transition-state theory on r²SCAN+rVV10 gives the reaction [C4H9S]* + HfCl4 → Cl* + [C4H9S]HfCl3 at a full inhibitor layer of butanethiol (bound by BuSH → C4H9S* + ½ H2; 5.6 per nm²), less one molecule per cell, on bare TiN(100) slab (supercell area 1.78 nm², p_gas = 10 Pa) (remark: not checked against measurements; from a constrained structure, not a true saddle; in the adsorbed product the ligand only bridges to the surface; other bonds change too; the constraint may raise the top; the products lie above the transition state; the reference layer relaxed to a lower form; with estimated vibrations) a common logarithm of the rate coefficient for the reverse process (per second) at 250 °C of 8.2.
transition-state theory on r²SCAN+rVV10 gives the reaction Hf(NMe2)4 → C8H23HfN4* + H* (by C-H scission; Hf(NMe2)4 = tetrakis(dimethylamido)hafnium) at a full inhibitor layer of isopropanol (bound by iPrOH → C3H7O* + ½ H2; 4.0 per nm²) on bare W(110) (1.48 nm² cell, gas at 10 Pa) (remark: not checked against measurements; other bonds change too; with estimated vibrations) a common logarithm of the rate coefficient for the reverse process (per second) at 250 °C of -0.3.
transition-state theory on rev-vdW-DF2//r²SCAN+rVV10 gives the reaction MoCl5 → MoCl4* + Cl* at a full inhibitor layer of (dimethylamino)trimethylsilane (bound by SiMe3(NMe2) → SiC5H14N* + ½ H2; 1.9 per nm²), less one molecule per cell, on clean (0001) surface of ruthenium (supercell area 1.57 nm², p_gas = 10 Pa) (remark: not checked against measurements; its electronic state is in doubt; other bonds change too; with estimated vibrations) a common logarithm of the rate coefficient for the reverse process (per second) at 400 °C of 7.3.